DFT (r2SCAN) gives rhombohedral InGeTe2 (space group R-3m, No. 166) (-1% uniaxial strain along [1-100]) an average volume per atom of 28.2 Å3/atom.